Simulation summary

PdNF in P-1 by r2SCAN meta-GGA (remark: doubtful: it relaxed to a cell whose proportions differ from the given one's by over 8%) => DOS within ~0.4 eV of EF 0.226 states/eV per atom